yttrium(III) fluoride (space group #176), Y self-interstitial (Y_i) / r2SCAN with HSE06 band edges / transition level above valence band (+3/+2): 7.87 eV / transition level below conduction band (+3/+2): 2.56 eV / transition level above valence band (+2/+1): 8.15 eV / transition level below conduction band (+2/+1): 2.28 eV / transition level above valence band (+1/0): 8.21 eV / transition level below conduction band (+1/0): 2.22 eV
Al4 Ge2 Ni1 Y1 (space group #166), neutral Ni vacancy (V_Ni), Ni-rich limit / r²SCAN / unrelaxed formation energy: 2.98 eV / change of net moment: 0.0 μB
wurtzite aluminium nitride, Y–Ge defect pair (Y_Al–Ge_Al) / r²SCAN (remark: the host may rearrange around Ge_Al–Y_Al(-1)) / transition level above valence band (+1/-1): 3.99 eV
K2MnF6 (space group Fm-3m), (110) surface, ending in 2 F over K2MnF2, from the bulk band edges / r2SCAN+U / ionization potential: 9.1 eV
(-111) Cu4 Ni1 S7 Si2 surface (space group #1), Cu-terminated, with S and SiS beneath / r²SCAN / work function: 5.5 eV
(110) Ir1 O6 Sc2 surface (space group #136), O-terminated, with 2 O beneath / r²SCAN / work function: 6.5 eV
F1 O5 Se1 Sr1 V1 (space group #61), Ni at the vanadium position (Ni_V) / HSE06 / transition level above valence band (-2/-3): 4.02 eV / transition level below conduction band (-2/-3): 0.47 eV
Cu3Sn (space group Pm-3m), (111) surface, ending in Cu3Sn over Cu3Sn / r²SCAN / outer atoms move out from slab middle (Cu): -0.10 Å / outer atoms move out from slab middle (Sn): 0.30 Å